DFT results

Within DFT (PBEsol), Au6AgIn2 (#136) is found to have an a-axis lattice constant of 8.877 Å, a unit cell dimension c of 4.051 Å, a theoretical density of 15.81 g/cm^3, an average nearest-neighbor distance of 2.883 Å and a minimum interatomic distance of 2.874 Å.
Within rVV10, Gd substituting for In in InSiTe3 (P-31m) (1 in 6) is found to have an a-axis lattice constant of 7.238 Å, a unit cell dimension c of 7.211 Å, a doped-site bond distance d_avg, averaged over the 6 nearest neighbours of 3.141 Å and a ΔV/V (per-atom volumes) of 1.314 %.
Substitutional Pb on the Bi site in Ti6ZnBi (#187) (1-in-6 replacement) was studied in DFT (r2SCAN), where its a-axis lattice constant equals 5.824 Å, its unit cell dimension c equals 4.742 Å, its doped-site bond distance d_avg, averaged over the 12 nearest neighbours equals 2.914 Å and its ΔV/V (per-atom volumes) equals -0.039 %.
Substitutional Ca on the Mg site in layered hexagonal MgMoN2 (1-in-8 replacement) was studied in DFT (r2SCAN), where its a-axis lattice constant equals 2.926 Å, its unit cell dimension c equals 10.65 Å, its doped-site bond distance d_avg, averaged over the 6 nearest neighbours equals 2.262 Å and its ΔV/V (per-atom volumes) equals 2.284 %.